gaseous Hf(NHSiH2NHSiH2I)I3 | ωB97X-D3(BJ) | net dipole moment 3.45 D
gas-phase dissociation TiCl4(PMe3)⁻ → TiCl3(PMe3)⁻ + Cl | ωB97M-V//ωB97X-D3(BJ) (remark: not checked against measurements; far from the other functionals) | fragmentation energy at 0 K 4.17 eV
surface reaction SiCl3OCH(CH3)2(ads) → SiCl2OCH(CH3)2(ads) + Cl(ads) on C49-TiSi2(021) with Si termination (lattice parameters a < c < b) | harmonic transition-state theory on rev-vdW-DF2 (remark: this method missed its lab check on barriers; the saddle is mainly another motion than the bond's breaking) | log10 k_f(200 °C) in s⁻¹ 5.5 | log10 k_f(300 °C) in s⁻¹ 6.6 | log10 k_f(400 °C) in s⁻¹ 7.4 | 300 °C reverse rate constant per site at unit coverages, log10(k/s⁻¹) -2.4 | log₁₀ of the surface reaction probability per collision from the gas phase at 300 °C -6.1
H-precovered 4H-SiC(000-1) surface with bilayer steps, bare only where the reaction needs open sites, reaction GeH4(g) → GeH3* + H* (dissociative adsorption) at two neighbouring atoms of a step's edge (bare Si and bare Si), cell cross-section 2.62 nm² parallel to the surface | ωB97M-V//r²SCAN+rVV10 (remark: not checked against measurements; a structure isn't fully relaxed; its electronic state is in doubt) | adsorption energy before reaction, E(adsorbed) − E(separated) -0.27 eV | reaction energy from separated reactants to product -3.60 eV
clean (111) surface of copper, tricarbonyl(trimethylenemethane)ruthenium adsorbed on a full inhibitor layer of acetylacetone (enol) (bound by Hacac → C5H7O2* + ½ H2; 2.7 per nm²), cell footprint 1.48 nm² | optB88-vdW//r²SCAN+rVV10 (remark: not checked against measurements; it binds more strongly between the inhibitors) | molecular ΔE_ads (negative for binding) -0.50 eV
methylated amorphous SiO2 with 2.8 Si-CH3/nm² and 1.4 OH/nm² (model of SiOCH), reaction O-H* + AlEt3 → O-AlEt2* + C2H6 (AlEt3 = triethylaluminium) at a full inhibitor layer of (dimethylamino)trimethylsilane (bound by SiMe3(NMe2) + H* → SiC3H9* + C2H7N; 0.7 per nm²), 10 Pa gas pressure, 1.45 nm² cell | transition-state theory on optB88-vdW//r²SCAN+rVV10 (remark: not checked against measurements; one patch of a glass that a learned potential made; the slab may have a lower form; with estimated vibrations) | log₁₀ of the net reaction rate per surface site (s⁻¹) at 150 °C, side reactions ignored -7.2 | log₁₀ of the net reaction rate per surface site (s⁻¹) at 250 °C, side reactions ignored -6.3 | log₁₀ of the net reaction rate per surface site (s⁻¹) at 350 °C, side reactions ignored -5.6
Co (P63/mmc), randomly placed interstitial C atoms, 6.2 per 100 lattice sites, begun with parallel moments, atoms at rest, averaged over directions | r²SCAN + Kubo-Greenwood on PBEsol geometries (remark: not checked against measurements; functionals differ widely on it; this functional tends to overestimate metals' moments) | residual resistivity ρ_↑ of the spin channel parallel to the initial magnetic moments 69 μΩ-cm | spin-down residual resistivity (spin antiparallel to the initial moments) 95 μΩ-cm
aqueous conversion of [Zn(HCO3)(OH)(H2O)3] (trigonal bipyramidal, singlet, ligand bound by 1 O, protonated at O) to [Zn(CO3)(H2O)3] (trigonal bipyramidal, singlet, ligand bound by 2 O), balanced by liquid water; ligand, in any protonation state: carbonate | PBE0-D3(BJ)/SMD//B3LYP-D4 with no outer waters (remark: not checked against measurements) | ΔG°(25 °C) 1.7 kJ mol⁻¹
the gas-phase dissociative electron attachment e⁻ + C6H5I → Ph⁻ + I, parent molecule: iodobenzene | r²SCAN-D4//ωB97X-D3(BJ) (remark: not checked against measurements) | thermochemical threshold E_th(0 K) 1.86 eV
amorphous indium zinc oxide with an atomic In:Zn ratio of 1:3, Zn atom (bonded to 4 O; 2.97 Å from the defect) at an O vacancy holding two H (charge 0; as two H on metals; the missing O was bonded to 3 In and 1 Zn; nearest metals In at 2.1 Å, Zn at 2.1 Å, In at 2.2 Å, In at 2.6 Å and Zn at 2.9 Å) | LAK on r²SCAN geometries (remark: such values missed their lab check; a learned potential made the glass) | nuclear quadrupole coupling constant C_Q of ⁶⁷Zn 14.1 MHz
asymmetric 61.9° grain boundary (1 -5 5)/(-7 -1 1) (Σ17) in CsCl-type RuAl | LAK + Landauer transport (remark: the same calculation in r2SCAN missed its lab check on pure metals' clean boundaries; a lower structure may exist) | area-specific resistance 2.29 fΩ m² | mean electron reflection probability for incidence from the (1 -5 5) grain 76.0 % | mean electron reflection probability for incidence from the (-7 -1 1) grain 74.3 % | ballistic Landauer conductance per unit area 0.3279 ×10¹⁵ S/m²
hydroxylated α-Al2O3(0001) with 15.3 bridging OH/nm², reaction O-H* + O-HfCl3* → (O)2HfCl2* + HCl (later ligand exchange; following O-H* + HfCl4 → O-HfCl3* + HCl; the grafted Hf is bonded to one O and two OH of the surface), cell cross-section 1.37 nm² parallel to the surface | RPBE//r²SCAN+rVV10 (remark: r2SCAN+rVV10 missed its lab check on barriers; a lower path may exist) | reaction barrier 1.67 eV | reverse barrier height with respect to an intermediate 0.75 eV | overall barrier height, largest energy difference between any state and a later, higher one, counting desorption 1.67 eV
Al-doped HfO2/SiO2 on Si(001), O atom (bonded to 4 Hf at 2.08 to 2.42 Å; 4.8 Å into the amorphous HfO2 from the SiO2/HfO2 interface nearest the channel's upper face) in a stack | PBEsol ΔSCF on HSE06 geometries (remark: atoms' shifts narrowly missed their lab check; one small model of the interface; a final state kept from drawing electrons into an empty level; includes this model's interface dipole) | ΔE_B(O 1s) relative to the average inside the amorphous SiO2 on the upper channel face -0.79 eV | O 1s binding energy shift due to initial-state effects, relative to the line averaged over the interior of the amorphous SiO2 film on the channel's upper side 0.61 eV | screening contribution to the O 1s binding-energy shift, referenced to the average inside the amorphous SiO2 on top of the channel -1.40 eV
surface step Sc(CH3)I2* + H* → ScI2* + CH4* on the Al/Sc-terminated (111) face of Al3Sc | harmonic transition-state theory on rev-vdW-DF2 (remark: this method missed its lab check on barriers; the saddle is only one stage's, and another may be higher; DFT didn't follow the whole path) | log10 of the forward rate constant in s⁻¹ at 200 °C, per site at unit coverages 4.3 | log10 of the forward rate constant in s⁻¹ at 300 °C, per site at unit coverages 5.9 | log10 of the forward rate constant in s⁻¹ at 400 °C, per site at unit coverages 7.0 | 300 °C reverse rate constant per site at unit coverages, log10(k/s⁻¹) 6.4
Mo((CH3)3CN) adsorbed at the (110) face of Mo5Si3 with Si termination | optB88-vdW//rev-vdW-DF2 (remark: the same calculation in rev-vdW-DF2 missed its lab check) | formation energy relative to Mo(s), CH4(g), NH3(g) and H2(g) 2.55 eV
gas-phase dissociative electron attachment e⁻ + Se(SiMe3) → Se + SiMe3⁻ | r²SCAN-D4//ωB97X-D3(BJ) (remark: not checked against measurements) | thermochemical threshold E_th(0 K) 2.75 eV
w-Al0.67Sc0.33N:B with B at 8.33% of cation sites, (0001) film, equibiaxial strain -1%, one SQS realization (Al28Sc16B4N48), single polarization domain | r2SCAN (remark: the same calculation in r2SCAN+rVV10 missed its lab check) | effective piezoelectric coefficient d33,f of a clamped film along the film normal 8.32 pm/V
Si2ON2 (disilicon dinitride oxide) (Cmc21), Sr(Si) center, growth conditions chosen to minimise the dopant's formation energy, chemical potentials of -3.13 eV (Sr) and -1.6 eV (Si) referenced to the elements | r²SCAN with HSE06 band edges + a polaron self-interaction correction (remark: not converged with the cell's size; not checked against measurements) | formation energy at the VBM for charge state -1 9.61 eV
polar Pca2₁ HfO2 containing Mg on 3.12% of cation sites together with compensating O-site vacancies on 1.56% of O sites, in-plane lattice fixed to the polar phase's (111) plane at +1% biaxial strain, most stable orientation of this phase, one Hf31MgO63 special quasirandom structure | r²SCAN+rVV10 (remark: not checked against measurements) | total energy relative to the ferroelectric orthorhombic (Pca2_1) film 0.0 meV per formula unit
aqueous reaction Si(CH3)3(NHSi(OH)3) + H3PO4 → Si(CH3)3(NH2) + Si(OH)3(OP(O)(OH)2), pure water as a continuum only, non-dissociated solutes at 1 mol/L | ωB97M-V/C-PCM//B3LYP-D4 (remark: checked against only a few measurements) | free energy of reaction ΔG_r (T = 25 °C) -35.7 kJ mol⁻¹
aqueous-phase Si–Cl hydrolysis of SiCl(OH)2-Cl by H2O, microsolvated by 3 additional waters, in pure water, associative channel | ωB97M-V/C-PCM//B3LYP-D4 (remark: this method missed its lab check; a structure keeps a stray imaginary mode) | free energy of the second transition state (Si–Cl bond breaking and hydrogen transfer) with respect to the isolated reactants at 25 °C 19.2 kJ mol⁻¹
MeSH adsorbed on bare Ru(0001), intact molecule, surface coverage 0.99 nm^-2 | RPBE (remark: at best metastable, as a reacted form is lower in r2SCAN+rVV10) | shortest S-Ru bond length between adsorbate and surface 2.35 Å
a-WO3 surface (4.1 OH nm⁻²) representing the native oxide of tungsten, reaction O-H* + Hf(NMe2)4 → O-Hf(NMe2)3* + HNMe2 (Hf(NMe2)4 = tetrakis(dimethylamido)hafnium) at a full inhibitor layer of (dimethylamino)trimethylsilane (bound by SiMe3(NMe2) + H* → SiC3H9* + C2H7N; 2.7 per nm²), less one molecule per cell,, cell footprint 1.46 nm² | r²SCAN+rVV10 (remark: not checked against measurements; may be too low, as electrons probably enter the slab's coarsely sampled conduction band; one patch of a glass that a learned potential made; the top may be a constrained point on the way into the layer) | E_TS relative to the separated reactants 0.37 eV | change in transition-state energy on inhibition, inhibited minus uninhibited, most favourable site on each surface 1.77 eV
(110) MgF2 surface, reaction Mg(acac)* + F* + Sn(acac)2(g) → Mg(acac)2* + SnF(acac)(g) at a top Mg atom (originally bonded to 5 F), simulation cell with a 1.58 nm² cross-section parallel to the surface | rev-vdW-DF2//r²SCAN+rVV10 (remark: not checked against measurements; a state may be metastable) | ligand uptake energy (negative = exothermic) 0.04 eV
ethanol adsorbed on clean Ta(110), intact molecule, surface coverage 0.81 nm^-2 | r²SCAN+rVV10 (remark: at best metastable, as a reacted form is lower in r2SCAN+rVV10) | E_def,surf 0.11 eV | E_def(adsorbate) 0.09 eV | interaction energy (E_int) of the distorted fragments, adsorbate and surface -1.44 eV | non-local dispersion part of the adsorption energy -0.31 eV
dissociation of CoCl2(NH2)⁻ into CoCl(NH2)⁻ and Cl in the gas phase | ωB97M-V//ωB97X-D3(BJ) (remark: not checked against measurements) | fragmentation energy at 0 K 4.01 eV
the gas-phase dissociative electron attachment e⁻ + InMe2(NHMe) → InMe2⁻ + NHMe | B2GP-PLYP-D3(BJ)//ωB97X-D3(BJ) (remark: not checked against measurements) | thermochemical threshold E_th(0 K) 1.71 eV
V + Co system (two neutral atoms in free space), lowest electronic state found, unrestricted calculation | scalar-relativistic r²SCAN | mean-square total spin ⟨S²⟩ at a distance of 0.5 Å 2.01 | mean-square total spin ⟨S²⟩ at a distance of 0.6 Å 2.01 | mean-square total spin ⟨S²⟩ at a distance of 0.7 Å 2.02 | mean-square total spin ⟨S²⟩ at a distance of 0.8 Å 2.02 | mean-square total spin ⟨S²⟩ at a distance of 0.9 Å 2.03 | mean-square total spin ⟨S²⟩ at a distance of 1 Å 2.03
HfO2 bulk (P21/c), etch reaction HfO2(s) + 4 Htfac(g) → Hf(tfac)4(g) + 2 H2O(g) (tfac = trifluoroacetylacetonate) | ωB97M-V//r²SCAN+rVV10 (remark: only r2SCAN+rVV10 has a lab check's verdict) | energy of the overall reaction per atom removed -0.52 eV
the reaction Rh(acac)* + H* → Rh* + Hacac* on Rh(111), Hacac: acetylacetone (enol), acac: acetylacetonate | harmonic transition-state theory on rev-vdW-DF2 (remark: this method missed its lab check on barriers; the saddle is only one stage's, and another may be higher; DFT didn't follow the whole path) | log10 of the forward rate constant in s⁻¹ at 200 °C, per site at unit coverages 1.5 | log10 of the forward rate constant in s⁻¹ at 300 °C, per site at unit coverages 3.5 | log10 of the forward rate constant in s⁻¹ at 400 °C, per site at unit coverages 4.9 | 300 °C reverse rate constant per site at unit coverages, log10(k/s⁻¹) 8.1
bare Ir(111), C atom (bonded to H and 2 C, and to Ir of the surface; one of 4 alike) of intact adsorbed benzotriazole, coverage 0.98 per nm² | r²SCAN ΔSCF on r²SCAN+rVV10 geometries (remark: not checked against measurements) | core-level C 1s binding-energy shift (relative to C bonded to H and 2 C in gaseous benzotriazole, 1.38 and 1.41 Å from its heavy neighbours, after adding the adsorbate-free surface's work function) -0.54 eV | initial-state part of the C 1s shift (relative to C bonded to H and 2 C in gaseous benzotriazole, 1.38 and 1.41 Å from its heavy neighbours, after adding the adsorbate-free surface's work function) 2.14 eV | final-state (screening) part of the C 1s shift (relative to C bonded to H and 2 C in gaseous benzotriazole, 1.38 and 1.41 Å from its heavy neighbours, after adding the adsorbate-free surface's work function) -2.68 eV
gas-phase dissociative ionization e⁻ + AlMe(OMe) → AlMe⁺ + OCH3 + 2 e⁻ | r²SCAN-D4//ωB97X-D3(BJ) (remark: not checked against measurements) | thermochemical threshold E_th(0 K) 11.04 eV